Simulation summary

1. Hf(HN(CH3)2)Cp(NH) adsorbed on Hf/N-terminated HfN(100): rev-vdW-DF2 (remark: the program warned about an electronic state) net charge of the adsorbed species by Bader analysis -0.12 e, work function change upon adsorption at one adsorbate per 1.54 nm² -0.47 eV, largest harmonic frequency of the adsorbed species 3394 cm^-1
2. O3 adsorbed on a freestanding MoS2 monolayer with one S vacancy per 16 top-layer S sites, 0.72 intact molecules per nm²: r2SCAN+rVV10 (remark: at best metastable, as a reacted form is lower in r2SCAN+rVV10) net charge of the adsorbed species by Bader partitioning -1.17 e, ΔE_vac on adsorption 0.12 eV
3. OSiO on tetragonal MoSi2(112) with Si termination: rev-vdW-DF2 (remark: the surface itself rearranges) net charge of the adsorbed species by Bader analysis -1.33 e, work function change upon adsorption at one adsorbate per 1.24 nm² 0.23 eV, largest harmonic frequency of the adsorbed species 918 cm^-1
4. CHCH(O)CHC on the (0001) surface of ruthenium: rev-vdW-DF2 net charge of the adsorbed species by Bader analysis -1.33 e, work function change upon adsorption at one adsorbate per 1.02 nm² -0.43 eV, largest harmonic frequency of the adsorbed species 3051 cm^-1
5. atomic Cl adsorbed on β-Si3N4(0001) with 6.0 F and 6.0 NH per nm², coverage 0.67 per nm²: r2SCAN+rVV10 (remark: the gap nearly closes, so it's sensitive to the cell and method) net charge of the adsorbed species by Bader partitioning -0.42 e, ΔE_vac on adsorption 0.75 eV, modulus of the adsorbate's Hirshfeld-projected spin magnetic moment 0.44 μ_B
6. H2S on the fluorinated (001) surface of monoclinic ZrO2 carrying 7.5 bridging F atoms per nm², 0.93 intact molecules per nm²: r2SCAN+rVV10 net charge of the adsorbed species by Bader partitioning 0.09 e, ΔE_vac on adsorption -0.32 eV
7. fluorinated α-Al2O3(0001) (15.3 bridging F/nm²) with adsorbed TiCl4, 0.73 intact molecules per nm²: r2SCAN+rVV10 net charge of the adsorbed species by Bader partitioning 0.02 e, ΔE_vac on adsorption 0.02 eV
8. cyclo-C(CHC)CCCHCHCH adsorption structure on Mo(321): rev-vdW-DF2 net charge of the adsorbed species by Bader analysis -2.49 e, work function change upon adsorption at one adsorbate per 1.11 nm² -0.38 eV, largest harmonic frequency of the adsorbed species 3086 cm^-1
9. Ti(CH3CH(CH3)O)2(NH) adsorbed on N/Ti-terminated TiN(100): rev-vdW-DF2 net charge of the adsorbed species by Bader analysis -0.49 e, work function change upon adsorption at one adsorbate per 1.34 nm² -0.35 eV, largest harmonic frequency of the adsorbed species 3443 cm^-1
10. Al(CH3)(ads) on Al-terminated CuAl2(001), θ phase: rev-vdW-DF2 net charge of the adsorbed species by Bader analysis 0.37 e, work function change upon adsorption at one adsorbate per 1.46 nm² 0.06 eV, largest harmonic frequency of the adsorbed species 3025 cm^-1
11. GeCl4/fluorinated m-HfO2(-111) (18.3 F nm⁻²), 0.76 intact molecules per nm²: r2SCAN+rVV10 (remark: the surface is metastable, as it has a lower form) net charge of the adsorbed species by Bader partitioning 0.04 e, ΔE_vac on adsorption -0.14 eV
12. adsorbed CF3COOH on amorphous SiO2 at an OH coverage of 4.1 groups per nm², 0.69 intact molecules per nm²: r2SCAN+rVV10 (remark: one small patch, and a learned potential made the glass; the surface is metastable, as it has a lower form) net charge of the adsorbed species by Bader partitioning -0.03 e, ΔE_vac on adsorption 0.03 eV
13. cyclo-CH2CH2CHCHCH adsorption structure on Cu(111): rev-vdW-DF2 net charge of the adsorbed species by Bader analysis -0.19 e, work function change upon adsorption at one adsorbate per 0.9 nm² -0.86 eV, largest harmonic frequency of the adsorbed species 3099 cm^-1
14. Nb(cyclo[CCHCHCHCH])(CO)4 adsorbed on Si-terminated NbSi2(10-12): rev-vdW-DF2 (remark: the surface itself rearranges; some starts fell apart, so it may be short-lived) net charge of the adsorbed species by Bader analysis -3.31 e, work function change upon adsorption at one adsorbate per 2.05 nm² -0.53 eV, largest harmonic frequency of the adsorbed species 3147 cm^-1
15. RuCp2 adsorbed on 4H-SiC(0001), with one OH on each top Si atom, 1.02 intact molecules per nm²: r2SCAN+rVV10 (remark: an idealized termination) net charge of the adsorbed species by Bader partitioning 0.01 e, ΔE_vac on adsorption -0.03 eV
16. acetylacetone (enol) adsorbed on Si(111), with one H on each top Si atom, 0.87 intact molecules per nm²: r2SCAN+rVV10 (remark: at best metastable, as a reacted form is lower in r2SCAN+rVV10) net charge of the adsorbed species by Bader partitioning -0.01 e, ΔE_vac on adsorption -0.45 eV
17. SiCl4 adsorbed on bare GaN(10-10), coverage 1.01 per nm², intact: r2SCAN+rVV10 (remark: at best metastable, as a reacted form is lower in r2SCAN+rVV10) net charge of the adsorbed species by Bader partitioning 0.01 e, ΔE_vac on adsorption -0.41 eV
18. O2/MgO(100) adsorption system with a bare substrate, 0.71 intact molecules per nm²: r2SCAN+rVV10 net charge of the adsorbed species by Bader partitioning -0.04 e, ΔE_vac on adsorption -0.05 eV, modulus of the adsorbate's Hirshfeld-projected spin magnetic moment 1.96 μ_B
19. Co(cyclo[C(CHCH3)CHCHCHCH]) adsorbed on Co(0001): rev-vdW-DF2 net charge of the adsorbed species by Bader analysis -0.47 e, work function change upon adsorption at one adsorbate per 0.85 nm² -1.33 eV, largest harmonic frequency of the adsorbed species 3086 cm^-1
20. Mo(HI)(NH)I3 adsorbed on Mo/N-terminated β-Mo2N(001): rev-vdW-DF2 (remark: the program warned about an electronic state; some starts fell apart, so it may be short-lived) net charge of the adsorbed species by Bader analysis -1.16 e, work function change upon adsorption at one adsorbate per 1.08 nm² -0.40 eV, largest harmonic frequency of the adsorbed species 3360 cm^-1
21. SiCl4 adsorbed on bare NiAl(110), coverage 1.08 per nm², intact: r2SCAN+rVV10 (remark: at best metastable, as a reacted form is lower in r2SCAN+rVV10) net charge of the adsorbed species by Bader partitioning -0.05 e, adsorption-induced work function change -0.19 eV
22. atomic I adsorbed on Si-terminated C54-TiSi2(111) precovered with 17.6 Si per nm², 1.36 nm² cell: rev-vdW-DF2 (remark: the surface itself rearranges; the layer rearranges into a lower form than its reference; the layer has a lower arrangement that the search missed; the search may have missed a lower arrangement of the layer) net charge of the adsorbed species by Bader analysis -0.47 e, work function change upon adsorption, ΔΦ 0.19 eV, largest harmonic frequency of the adsorbed species 136 cm^-1
23. CCHCHCHCCH2CH2CO on the (211) surface of rhodium: rev-vdW-DF2 net charge of the adsorbed species by Bader analysis -0.83 e, work function change upon adsorption at one adsorbate per 1.07 nm² -0.76 eV, largest harmonic frequency of the adsorbed species 3003 cm^-1
24. N2H4 adsorbate on the clean (110) face of rutile-structured TiO2, 0.87 intact molecules per nm²: r2SCAN+rVV10 net charge of the adsorbed species by Bader partitioning 0.17 e, ΔE_vac on adsorption -1.20 eV
25. PhSH adsorbed on Si0.5Ge0.5(100)-(2×1), with one H on each dimer atom, 0.82 intact molecules per nm²: r2SCAN+rVV10 (remark: one random arrangement of the alloy) net charge of the adsorbed species by Bader partitioning 0.00 e, ΔE_vac on adsorption -0.13 eV
26. Al(NMe2)3 adsorbed on bare Ge(100), with buckled dimers (p(2×2)), 0.78 intact molecules per nm²: r2SCAN+rVV10 net charge of the adsorbed species by Bader partitioning 0.24 e, ΔE_vac on adsorption -1.01 eV
27. CH3C adsorbed on Co/Si-terminated CoSi(100): rev-vdW-DF2 net charge of the adsorbed species by Bader analysis -1.52 e, work function change upon adsorption at one adsorbate per 1.17 nm² -0.21 eV, largest harmonic frequency of the adsorbed species 2977 cm^-1
28. CCHCCHCO on the (111) surface of iridium: rev-vdW-DF2 net charge of the adsorbed species by Bader analysis -0.71 e, work function change upon adsorption at one adsorbate per 1.03 nm² -0.21 eV, largest harmonic frequency of the adsorbed species 3037 cm^-1
29. Co(CO)(NO) adsorbed on Si-terminated CoSi2(111): rev-vdW-DF2 net charge of the adsorbed species by Bader analysis -1.71 e, work function change upon adsorption at one adsorbate per 1.12 nm² 0.22 eV, largest harmonic frequency of the adsorbed species 2008 cm^-1
30. Sc(cyclo[CCHCHCHCH])Cp adsorbed on Sc/Si-terminated ScSi(010) (axes c < a < b): rev-vdW-DF2 (remark: the program warned about an electronic state) net charge of the adsorbed species by Bader analysis -0.89 e, work function change upon adsorption at one adsorbate per 1.6 nm² -0.03 eV, largest harmonic frequency of the adsorbed species 3135 cm^-1
31. Al(C2H5)Cl on Al-terminated RuAl(100): rev-vdW-DF2 net charge of the adsorbed species by Bader analysis 0.28 e, work function change upon adsorption at one adsorbate per 1.07 nm² 0.24 eV, largest harmonic frequency of the adsorbed species 2983 cm^-1
32. TaH3/ε-TaN(10-11) (N-terminated surface): rev-vdW-DF2 net charge of the adsorbed species by Bader analysis 0.20 e, work function change upon adsorption at one adsorbate per 1.12 nm² 0.49 eV, largest harmonic frequency of the adsorbed species 1713 cm^-1